Computed values

We ran GFN1-xTB (tight binding) on WMo3Se8 (space group P-6m2) (remark: doubtful: it relaxed to a cell whose proportions differ from the given one's by over 8%) and found that its lowest optical phonon at the zone centre (negative if imaginary) is 11.21 cm⁻¹. When BaSr2CdTe4 (space group Cmmm) is calculated with PET-OMat-S (machine-learned potential), the shear modulus (Hill average) is 14.87 GPa, the Young's modulus (Hill average) is 38.74 GPa, the Poisson's ratio (Hill average) is 0.303, the longitudinal speed of sound in a polycrystal is 3.175 km/s, the transverse speed of sound in a polycrystal is 1.688 km/s and the elastic Debye temperature is 168.2 K. When HfZnIn2 (space group C2/m) is calculated with r²SCAN, the density of states within about 0.4 eV of the Fermi level is 0.296 states/eV per atom. When zinc-blende calcium telluride (at 1.5 gigapascals) is calculated with DFT-LDA (remark: doubtful: it includes the strain energy of another functional's geometry), the enthalpy relative to the NiAs type structure is 405.4 meV/atom. When C (space group Fd-3m) (+3% biaxial strain in the (110) plane) is calculated with GGA-PBEsol, the lowest optical phonon at the zone centre (negative if imaginary) is 1194 cm⁻¹, the mean electronic relative permittivity is 5.991 and the long-wavelength refractive index (mean over directions) is 2.448. In experiments on unstrained C (diamond, Fd-3m), the electronic permittivity is 5.9 and the refractive index is 2.4173 (at 589 nm, 298 K). When Ba2CdB2O6 (space group C2/m) is calculated with HSE, the formation energy is -2.55 eV/atom. When anti-CdI2-type dititanium oxide (space group P-3m1) (+2% [1-100] uniaxial strain) is calculated with r2SCAN+D3(BJ)-ATM, the volume is 12.1 Å³/atom. When ScGeS (space group P4/nmm) is calculated with optB88-vdW, the computed band gap is 0.00 eV. We ran GGA-PBEsol on CdInGaSnAs4 (space group I-4) and found that its formation energy is -0.17 eV/atom. We ran rVV10 on TiSn3Se8 (space group P2/m) (+1.2% [100] uniaxial strain) and found that its volume is 26.1 Å³/atom. We ran HSE on Ni2AgIn (space group P4/mmm) and found that its formation energy is 0.01 eV/atom. We ran r²SCAN on BaRaPdO3 (space group C2/c) (remark: doubtful: the cell and its end members may not have kept one structure) and found that its energy of mixing from Ra2PdO3 and Ba2PdO3 in the Immm structure is 5.582 meV/atom.